{"compound": "clean m-ZrO2(-111)", "system": "surface Zr atom (bonded to 6 O, and to O of the adsorbate; 1.1 Å below the adsorbate-free surface's top heavy atom) beside intact adsorbed N2O, surface coverage 0.75 nm⁻²", "method": "r2SCAN ΔSCF on r2SCAN+rVV10 geometries", "remark": "its lab check passed, but had no case like this; its calibration, in a metal, may not carry over; less sure for a transition metal in a compound", "Zr 3d5/2 binding energy (referenced to the vacuum level of the adsorbate-free surface, calibrated to one measured line) [eV]": 186.95}